Compound	Space group	Functional	Theoretical band gap E_g [eV]
Zn2Sc2O5	R3m	DFT-HSE06	4.26